First-principles data

| Crystal | Space group | Functional | Remark | Result |
|---|---|---|---|---|
| Li₄Ca₁₈Ni₅Pd₉N₉ | #47 | r²SCAN | - | highest magnetic moment on any atom 0.67 Bohr magnetons; magnetic polarization J 0.00 T; abs(P(EF)) 1 %; energy by which FM order is favored over the best competing order -18 meV per magnetic atom |
| Mg₂TcO₄ | #44 | r²SCAN | - | highest magnetic moment on any atom 1.39 Bohr magnetons; magnetic polarization J 0.00 T; energy by which FM order is favored over the best competing order -106 meV per magnetic atom |
| InGaV2O6 | C2/m | r²SCAN+U | - | highest magnetic moment on any atom 1.52 Bohr magnetons; energy by which FM order is favored over the best competing order -24 meV per magnetic atom |
| Nb₂SiO₅ | #2 | r²SCAN | - | highest magnetic moment on any atom 0.12 Bohr magnetons; magnetic polarization J 0.00 T |
| LiRuO3 | R3c | r²SCAN | - | highest magnetic moment on any atom 1.27 Bohr magnetons; magnetic polarization J 0.00 T; energy by which FM order is favored over the best competing order -219 meV per magnetic atom |
| Y₂AgV₉S₁₈ | #12 | r²SCAN | the magnetic order is undecided | highest magnetic moment on any atom 1.65 Bohr magnetons; magnetic polarization J 0.24 T; abs(P(EF)) 99 %; energy by which FM order is favored over the best competing order -2 meV per magnetic atom |
| Nb₂MoTe₄ | #11 | r²SCAN+rVV10 | - | highest magnetic moment on any atom 0.78 Bohr magnetons; magnetic polarization J 0.00 T; abs(P(EF)) 0.00 %; energy by which FM order is favored over the best competing order -52 meV per magnetic atom |
| YThFe₂B₂ | #99 | r²SCAN | - | highest magnetic moment on any atom 1.79 Bohr magnetons; magnetic polarization J 0.36 T; abs(P(EF)) 50 %; energy by which FM order is favored over the best competing order 14.7 meV per magnetic atom |
| MnFe₅Ga₂N₈ | #111 | r²SCAN | - | highest magnetic moment on any atom 3.29 Bohr magnetons; magnetic polarization J 0.07 T; abs(P(EF)) 100 %; energy by which FM order is favored over the best competing order -517.4 meV per magnetic atom |
| CrVTe₄ | #10 | r²SCAN+rVV10 | the magnetic order is undecided | highest magnetic moment on any atom 3.03 Bohr magnetons; magnetic polarization J 0.00 T; abs(P(EF)) 0.00 %; energy by which FM order is favored over the best competing order -3 meV per magnetic atom |
| NaAg₂Cu₂Fe₅Se₁₀ | #82 | r²SCAN | - | highest magnetic moment on any atom 3.47 Bohr magnetons; magnetic polarization J 0.00 T; energy by which FM order is favored over the best competing order -408 meV per magnetic atom |
| Y2MnTe4 | R-3m | r²SCAN+rVV10 | the magnetic order is undecided | highest magnetic moment on any atom 4.53 Bohr magnetons; magnetic polarization J 0.26 T; energy by which FM order is favored over the best competing order -0.1 meV per magnetic atom |
| AlVBO₅ | #58 | r²SCAN+U | - | highest magnetic moment on any atom 0.74 Bohr magnetons; magnetic polarization J 0.00 T; energy by which FM order is favored over the best competing order -7 meV per magnetic atom |
| InAlNbSe₅ | #186 | r²SCAN+rVV10 | the magnetic order is undecided | highest magnetic moment on any atom 0.74 Bohr magnetons; magnetic polarization J 0.06 T; abs(P(EF)) 92 %; energy by which FM order is favored over the best competing order 0.0 meV per magnetic atom |
| Mg₂MnAl₃ | #166 | r²SCAN | - | highest magnetic moment on any atom 3.04 Bohr magnetons; magnetic polarization J 0.00 T; abs(P(EF)) 0.00 %; energy by which FM order is favored over the best competing order -83 meV per magnetic atom |
| Sr2MnOS3 | P2 | r²SCAN | - | highest magnetic moment on any atom 4.22 Bohr magnetons; magnetic polarization J 0.00 T; energy by which FM order is favored over the best competing order -82 meV per magnetic atom |